orthorhombic Y₃MgAgAu₂Al₂ (Amm2, No. 38) was studied in r2SCAN, where its states at Fermi level with spin-orbit coupling equals 0.55 per eV per atom.